DFT results

CuSrPF (P4/nmm) (with the lattice vectors of SrCuAsF) was studied in r²SCAN, where its nearest-neighbor distance averaged over all atoms equals 2.438 Å and its mean distance between the phosphorus site and the 4 closest atoms equals 2.371 Å.

SnHf2S4Se2 (P-3m1) (shear strain of +1.8% between the [0001] and [1-100] directions) was studied in HSE06+D3, where its nearest-neighbor distance averaged over all atoms equals 2.585 Å, its minimum first-shell coordination distance d_min of Hf equals 2.546 Å and its longest Hf–neighbour distance in the first coordination sphere equals 2.548 Å.

Nb3Zr3N4 (R32) (with the lattice vectors of Zr3Mo3N4) was studied in r²SCAN, where its nearest-neighbor distance averaged over all atoms equals 2.163 Å and its mean distance between the niobium site and the 4 closest atoms equals 2.153 Å.

Within GGA-PBEsol, SnNi2Sb (R-3m) (with the lattice vectors of Au2SnSb) is found to have a nearest-neighbor distance averaged over all atoms of 2.688 Å and a mean distance between the nickel site and the 6 closest atoms of 2.643 Å.

1T-tin(IV) selenide (+4.5% [11-20] uniaxial strain, lateral dimensions fixed) was studied in r²SCAN+D3(BJ), where its nearest-neighbor distance averaged over all atoms equals 2.698 Å, its minimum first-shell coordination distance d_min of Sn equals 2.698 Å and its longest Sn–neighbour distance in the first coordination sphere equals 2.759 Å.

Na2CuAsS4 (I-42m) (on the lattice of Na2CuSbS4) was studied in HSE, where its nearest-neighbor distance averaged over all atoms equals 2.376 Å and its mean distance between the arsenic site and the 4 closest atoms equals 2.197 Å.

Within r²SCAN, C15 Bi2Rb (with the lattice vectors of CsBi2) is found to have a nearest-neighbor distance averaged over all atoms of 3.661 Å and a mean distance between the rubidium site and the 16 closest atoms of 4.104 Å.

Within r²SCAN, Ge3TiO8 (P2/m) (with the lattice vectors of Ge3SiO8) is found to have a nearest-neighbor distance averaged over all atoms of 1.853 Å and a mean distance between the titanium site and the 6 closest atoms of 1.906 Å.